Computed values

Crystal, System, Method, Remark, Result
"disordered RuO2 layer on Ru(0001), with 3.8 OH per nm² (a model of ruthenium's native oxide)", "reaction Ru(EtCp)2 → C14H17Ru* + H* (by C-H scission, and then H2O leaves to the gas; Ru(EtCp)2 = bis(ethylcyclopentadienyl)ruthenium) at a full inhibitor layer of pyridine (bound by pyridine → pyridine*; 1.9 per nm²), less one molecule per cell,, supercell area of 1.57 nm²", optB88-vdW//r2SCAN+rVV10, not checked against measurements; a higher saddle may lie on the way; an unconfirmed saddle; its electronic state is in doubt; one patch of a glass that a learned potential made, "transition-state energy (relative to the separated reactants) -0.06 eV; activation barrier (from the adsorbed state) 1.62 eV; shift of the transition-state energy by the inhibitor (inhibited less uninhibited surface, each at its best site) 0.47 eV"
Ru(10-10) (clean surface), "reaction [C6H5N]H* + MoO2Cl2 → [C6H5N]MoOCl2(OH)* at a full inhibitor layer of aniline (bound by aniline → C6H6N* + ½ H2; 3.3 per nm²), supercell area of 0.92 nm²", rev-vdW-DF2//r2SCAN+rVV10, not checked against measurements; an unconfirmed saddle; its electronic state is in doubt; r2SCAN+rVV10's magnetism here may be an artefact, transition-state energy (relative to the separated reactants) 0.20 eV; activation barrier (from the adsorbed state) 1.20 eV
Mo(110) (clean surface), "reaction C4H10O3P* + H2 → BuPO3H2 + H* at a full inhibitor layer of butylphosphonic acid (bound by BuPO3H2 → PC4H10O3* + ½ H2; 5.9 per nm²), supercell area of 1.54 nm²", RPBE//r2SCAN+rVV10, r2SCAN+rVV10 missed its lab check on layers' densities and losses; a higher saddle may lie on the way; a lower path may exist; other bonds change too, transition-state energy (relative to the separated reactants) 1.56 eV; largest barrier from a minimum on the path itself 1.27 eV
"rutile SnO2(110), hydroxylated (terminal OH: 4.7 nm⁻², bridging OH: 4.7 nm⁻²)", "reaction O-H* + MoO2Cl2 → O-MoO2Cl* + HCl at a full inhibitor layer of (dimethylamino)trimethylsilane (bound by SiMe3(NMe2) + H* → SiC3H9* + C2H7N; 2.3 per nm²), supercell area of 1.29 nm²", optB88-vdW//r2SCAN+rVV10, "not checked against measurements; from a constrained structure, not a true saddle; sensitive to the slab's thickness; the products lie above the transition state", "transition-state energy (relative to the separated reactants) 0.41 eV; shift of the transition-state energy by the inhibitor (inhibited less uninhibited surface, each at its best site) 0.55 eV"
pristine (100) surface of TiN, "reaction Ru(chd)(CO)3 → C9H7O3Ru* + H* (by C-H scission, on the surface's metal atoms; Ru(chd)(CO)3 = tricarbonyl(1,3-cyclohexadiene)ruthenium) at a full inhibitor layer of aniline (bound by aniline → C6H6N* + ½ H2; 4.5 per nm²), supercell area of 1.78 nm²", r2SCAN+rVV10, "not checked against measurements; from a constrained structure, not a true saddle", "transition-state energy (relative to the separated reactants) 4.41 eV; activation barrier (from the adsorbed state) 4.91 eV; shift of the transition-state energy by the inhibitor (inhibited less uninhibited surface, each at its best site) 4.75 eV"
"bare cubic TaN(100), distorted", "reaction Hf(NMe2)4 → C8H23HfN4* + H* (by C-H scission, on the surface's metal atoms; Hf(NMe2)4 = tetrakis(dimethylamido)hafnium) at a full inhibitor layer of aniline (bound by aniline → C6H6N* + ½ H2; 3.9 per nm²), 1.54 nm² cell", rev-vdW-DF2//r2SCAN+rVV10, "not checked against measurements; from a constrained structure, not a true saddle; its electronic state is in doubt; the ideal slab's distortion is peculiar to this cell", "transition-state energy (relative to the separated reactants) 2.01 eV; activation barrier (from the adsorbed state) 2.67 eV; shift of the transition-state energy by the inhibitor (inhibited less uninhibited surface, each at its best site) 4.85 eV"
hydroxylated w-ZnO(0001) with 5.6 bridging OH nm⁻², "reaction O-H* + HfCp(NMe2)3 → O-Hf(C5H5)(NMe2)2* + HNMe2 (HfCp(NMe2)3 = (cyclopentadienyl)tris(dimethylamido)hafnium), supercell area of 1.08 nm²", optB88-vdW//r2SCAN+rVV10, r2SCAN+rVV10 missed its lab check on barriers; a lower path may exist; other bonds change too; the polar slab has an unscreened field, transition-state energy (relative to the separated reactants) -2.09 eV
Cu(111) (clean surface), "reaction RuO4 → RuO3* + O* at a full inhibitor layer of butyltrihydroxysilane (bound by Si(nBu)(OH)3 → SiC4H11O3* + ½ H2; 5.4 per nm²), supercell area of 1.48 nm²", optB88-vdW//r2SCAN+rVV10, "not checked against measurements; a higher saddle may lie on the way; from a constrained structure, not a true saddle; the inhibitors move aside, over an unknown barrier; the reference layer relaxed to a lower form", "transition-state energy (relative to the separated reactants) 2.58 eV; activation barrier (from the adsorbed state) 3.08 eV; shift of the transition-state energy by the inhibitor (inhibited less uninhibited surface, each at its best site) 4.48 eV"
Rh(111) (clean surface), "reaction Hf(NMe2)4 → C8H23HfN4* + H* (by C-H scission; Hf(NMe2)4 = tetrakis(dimethylamido)hafnium) at a full inhibitor layer of butanethiol (bound by BuSH → C4H9S* + ½ H2; 7.0 per nm²), supercell area of 0.99 nm²", optB88-vdW//r2SCAN+rVV10, "not checked against measurements; a surface atom is drawn up, over an unknown barrier; from a constrained structure, not a true saddle; its electronic state is in doubt; r2SCAN+rVV10's magnetism here may be an artefact", "transition-state energy (relative to the separated reactants) 6.75 eV; activation barrier (from the adsorbed state) 7.49 eV; shift of the transition-state energy by the inhibitor (inhibited less uninhibited surface, each at its best site) 9.55 eV"
methylated amorphous SiO2 with 2.8 Si-CH3/nm² and 1.4 OH/nm² (model of SiOCH), "reaction O-H* + Co(iPr-amd)2 → O-Co(iPr-amd)* + HiPr-amd (Co(iPr-amd)2 = bis(N,N'-diisopropylacetamidinato)cobalt) at a full inhibitor layer of (dimethylamino)trimethylsilane (bound by SiMe3(NMe2) + H* → SiC3H9* + C2H7N; 0.7 per nm²), supercell area of 1.45 nm²", r2SCAN+rVV10, "not checked against measurements; from a constrained structure, not a true saddle; one patch of a glass that a learned potential made; the slab may have a lower form", "transition-state energy (relative to the separated reactants) -0.44 eV; activation barrier (from the adsorbed state) 0.39 eV; shift of the transition-state energy by the inhibitor (inhibited less uninhibited surface, each at its best site) 0.47 eV"
amorphous Si3N4 with 4.3 NH2 and 4.3 NH per 100 Å² of surface, "reaction N-H* + Mn(EtCp)2 → N-Mn(EtCp)* + EtCpH (Mn(EtCp)2 = bis(ethylcyclopentadienyl)manganese), supercell area of 1.16 nm²", ωB97M-V//r2SCAN+rVV10, r2SCAN+rVV10 missed its lab check on barriers; its edge-sharing tetrahedra may be unusually reactive; one patch of a glass that a learned potential made; the gas's spin state is unsure; the slab has a lower form, transition-state energy (relative to the separated reactants) -0.37 eV
W(110) (clean surface), "reaction MoF6 → MoF5* + F* at a full inhibitor layer of butanal (bound by butanal → C4H7O* + ½ H2; 4.0 per nm²), supercell area of 1.48 nm²", r2SCAN+rVV10, "not checked against measurements; from a constrained structure, not a true saddle; the top may be a constrained point on the way into the layer", "transition-state energy (relative to the separated reactants) -0.95 eV; shift of the transition-state energy by the inhibitor (inhibited less uninhibited surface, each at its best site) 2.29 eV"
amorphous MoO3 with 4.1 OH per nm² (a model of molybdenum's native oxide), "reaction MoCl5 → MoCl4* + Cl* at a full inhibitor layer of (dimethylamino)trimethylsilane (bound by SiMe3(NMe2) + H* → SiC3H9* + C2H7N; 2.7 per nm²), 1.46 nm² cell", HSE06-D3(BJ)//r2SCAN+rVV10, "not checked against measurements; from a constrained structure, not a true saddle; its electronic state is in doubt; may be too low, as electrons probably enter the slab's coarsely sampled conduction band; one patch of a glass that a learned potential made", "transition-state energy (relative to the separated reactants) 0.22 eV; activation barrier (from the adsorbed state) 0.57 eV; shift of the transition-state energy by the inhibitor (inhibited less uninhibited surface, each at its best site) 0.64 eV"
amorphous HfO2 with 6.7×10¹⁴ OH/cm², "reaction O-H* + Hf(NEtMe)4 → O-Hf(NEtMe)3* + HNEtMe (Hf(NEtMe)4 = tetrakis(ethylmethylamido)hafnium) at a full inhibitor layer of ethanol (bound by EtOH + OH* → C2H5O* + H2O; 5.9 per nm²), less one molecule per cell,, supercell area of 1.19 nm²", optB88-vdW//r2SCAN+rVV10, not checked against measurements; one patch of a glass that a learned potential made, "transition-state energy (relative to the separated reactants) 1.11 eV; shift of the transition-state energy by the inhibitor (inhibited less uninhibited surface, each at its best site) 3.29 eV; reaction energy (from the separated reactants to the adsorbed products) 0.22 eV; reaction energy (from the separated reactants to the separated products) 0.13 eV"
pristine (100) surface of TiC, "reaction Ru(EtCp)2 → C14H17Ru* + H* (by C-H scission; Ru(EtCp)2 = bis(ethylcyclopentadienyl)ruthenium) at a full inhibitor layer of butanethiol (bound by BuSH → C4H9S* + H*; 2.5 per nm²), less one molecule per cell,, supercell area of 1.21 nm²", r2SCAN+rVV10, not checked against measurements; an unconfirmed saddle, "transition-state energy (relative to the separated reactants) 1.01 eV; activation barrier (from the adsorbed state) 2.23 eV; shift of the transition-state energy by the inhibitor (inhibited less uninhibited surface, each at its best site) 0.38 eV"
Pt(111) (clean surface), "reaction Hf(NMe2)4 → C8H23HfN4* + H* (by C-H scission; Hf(NMe2)4 = tetrakis(dimethylamido)hafnium) at a full inhibitor layer of butanal (bound by butanal → C4H7O* + ½ H2; 5.4 per nm²), less one molecule per cell,, supercell area of 1.67 nm²", r2SCAN+rVV10, not checked against measurements; the reference layer relaxed to a lower form, "transition-state energy (relative to the separated reactants) 0.12 eV; activation barrier (from the adsorbed state) 0.91 eV; shift of the transition-state energy by the inhibitor (inhibited less uninhibited surface, each at its best site) 3.64 eV"
Co(0001) (clean surface), "reaction C4H10O3P* + H2 → BuPO3H2 + H* at a full inhibitor layer of butylphosphonic acid (bound by BuPO3H2 → PC4H10O3* + ½ H2; 5.4 per nm²), supercell area of 1.47 nm²", rev-vdW-DF2//r2SCAN+rVV10, r2SCAN+rVV10 missed its lab check on layers' densities and losses, transition-state energy (relative to the separated reactants) 0.88 eV; largest barrier from a minimum on the path itself 0.71 eV; reaction energy (from the separated reactants to the adsorbed products) 0.28 eV; reaction energy (from the separated reactants to the separated products) 1.23 eV; desorption energy of the gaseous product 0.95 eV
"Co native oxide surface model: wurtzite CoO(0001), 5.7 OH/nm², all bridging", "reaction [C2H5O]* + Hf(NMe2)4 → NMe2* + [C2H5O]Hf(NMe2)3 (Hf(NMe2)4 = tetrakis(dimethylamido)hafnium) at a full inhibitor layer of ethanol (bound by EtOH + OH* → C2H5O* + H2O; 5.7 per nm²), supercell area of 1.40 nm²", optB88-vdW//r2SCAN+rVV10, not checked against measurements; an unconfirmed saddle; this method nearly closes the oxide's gap, transition-state energy (relative to the separated reactants) 1.20 eV; activation barrier (from the adsorbed state) 2.08 eV
amorphous Al2O3 with 7.2×10¹⁴ OH/cm², "reaction O-H* + MoCl5 → O-MoCl4* + HCl at a full inhibitor layer of 1,2-ethanedithiol (bound by ethanedithiol + OH* → C2H5S2* + H2O; 2.7 per nm²), supercell area of 1.11 nm²", HSE06-D3(BJ)//r2SCAN+rVV10, not checked against measurements; an unconfirmed saddle; one patch of a glass that a learned potential made; the slab has a lower form, "transition-state energy (relative to the separated reactants) 0.34 eV; activation barrier (from the adsorbed state) 1.83 eV; shift of the transition-state energy by the inhibitor (inhibited less uninhibited surface, each at its best site) 1.79 eV"
pristine (110) surface of NiAl, "reaction MoO2Cl2 → MoO2Cl2* (between the inhibitors) at a full inhibitor layer of butanethiol (bound by BuSH → C4H9S* + ½ H2; 6.5 per nm²), less one molecule per cell,, supercell area of 0.92 nm²", r2SCAN+rVV10, not checked against measurements; the reference layer relaxed to a lower form; the top may be a constrained point on the way into the layer, transition-state energy (relative to the separated reactants) -0.04 eV
amorphous WO3 with 4.1 OH per nm² (a model of tungsten's native oxide), "reaction MoCl5 → MoCl4* + Cl* at a full inhibitor layer of ethanol (bound by EtOH + OH* → C2H5O* + H2O; 3.4 per nm²), less one molecule per cell,, 1.46 nm² cell", r2SCAN+rVV10, not checked against measurements; a lower path may exist; one patch of a glass that a learned potential made; the top may be a constrained point on the way into the layer, "transition-state energy (relative to the separated reactants) -0.72 eV; activation barrier (from the adsorbed state) 0.34 eV; shift of the transition-state energy by the inhibitor (inhibited less uninhibited surface, each at its best site) 0.02 eV"